When a vacancy of Ga in wurtzite GaN [P63mc] (charge -1, spin 1, about Cs symmetry, nucleus: Ga with 4 N at 1.87 to 2.01 Å, 4.68 Å from the atom with the most spin) is calculated with r2SCAN on HSE06 geometries (remark: the isotropic part lacks core polarization; in a test radical the isotropic part was over 25% off the all-electron value), the ⁶⁹Ga isotropic hyperfine coupling is -9.95 MHz and the ⁶⁹Ga anisotropic hyperfine parameter b (A∥ = a + 2b) is 0.67 MHz.
We ran HSE06 on Si_Ga-O_i in beta-Ga2O3 (charge 0, spin 1/2, on the Ga site with 4 O at a mean 1.84 Å, about C1 symmetry, nucleus: Ga with 6 O at 1.92 to 2.09 Å, 3.38 Å from the atom with the most spin) (remark: this charge is never the stable one; the isotropic part lacks core polarization) and found that its ⁶⁹Ga isotropic hyperfine coupling is -23.4 MHz and its ⁶⁹Ga anisotropic hyperfine parameter b (A∥ = a + 2b) is 0.90 MHz.
We ran PBEsol on HSE06 geometries on Li_Zn-N_O in monoclinic InGaZnO4 [P2/m] (Ga and Zn ordered in rows, charge +1, spin 1/2, on the O site with 2 Ga and 2 Zn at a mean 2.03 Å, about C1 symmetry, nucleus: Ga with 4 O at 1.87 to 2.06 Å and 1 N at 2.10 Å, 2.1 Å from the atom with the most spin) (remark: this charge is never the stable one; the isotropic part lacks core polarization) and found that its ⁶⁹Ga isotropic hyperfine coupling is 10.5 MHz and its ⁶⁹Ga anisotropic hyperfine parameter b (A∥ = a + 2b) is 7.78 MHz.